Formula, System, Method, Remark, "log10 of the reactive uptake coefficient at 300 °C, excluding site blocking by the layer"
reaction Mo(PhEt)2* → Mo(cyclo[C(CHCH3)CHCHCHCHCH])(PhEt)* + H* on Mo(110) precovered with 4.6 NH per nm², "1.75 nm² cell, PhEt: ethylbenzene", harmonic transition-state theory on r2SCAN+rVV10//rev-vdW-DF2, "the same calculation in rev-vdW-DF2 missed its lab check on clean surfaces' barriers; any barrier to entering the layer is left out; may be too fast, as any rise to the separated fragments isn't counted", 0.0
the reaction Ru(cymene)(chd)* → Ru(cyclo[CH2CHCHCHCHCH])(cymene)* + H* on Ru(0001) precovered with 0.6 cymene per nm², "1.59 nm² cell, chd: 1,3-cyclohexadiene, cymene: p-cymene", harmonic transition-state theory on RPBE//rev-vdW-DF2, "any barrier to entering the layer is left out; may be too fast, as any rise to the separated fragments isn't counted", -18.9